First-principles data

r2SCAN run on amorphous indium-zinc oxide (1:3 In:Zn), Zn atom (bonded to 4 O; 2.62 Å from the defect) at interstitial H (charge +1; as a hydroxyl; nearest metals Zn at 2.5 Å, Zn at 2.5 Å, Zn at 2.5 Å, Zn at 2.6 Å and Zn at 2.7 Å) (remark: not checked against measurements; a learned potential made the glass; without the cell's charged background, about 0.2 eV higher per unit of positive charge; with the core hole its sign may differ) finished: initial-state Zn 1s binding-energy shift (relative to its element's mean in the defect-free film) = 0.03 eV, initial-state Zn 1s binding-energy shift (relative to the same atom without the defect) = 0.10 eV
r2SCAN+rVV10 run on amorphous Si3N4, one He atom, at one cell's bottleneck, in a ring of 4 Si and 4 N atoms, centred 1.62 Å from the nearest atom of the undisturbed glass, closest contact He to Si 1.78 Å (remark: not checked against measurements; a learned potential made the glass) finished: barrier to permeation (highest point of the easiest path through the glass, relative to the free gas) = 2.34 eV, barrier to diffusion (highest point of the easiest path through the glass, relative to the lowest site) = 2.06 eV, zero-point correction to the barrier to permeation = 0.10 eV
ωB97M-V//ωB97X-D3(BJ) run on the gas-phase dissociation Ge(CH2SiMe3)Cl3⁺ → Ge(CH2SiMe3)Cl2 + Cl⁺ (remark: not checked against measurements) finished: dissociation energy at 0 K = 7.42 eV
scalar-relativistic r2SCAN run on calcium–cesium neutral-atom pair in isolation, lowest electronic state found, spin-unrestricted (remark: spin-contaminated, so the true ground state's may differ) finished: net number of unpaired spins (0.3 Å apart) = 1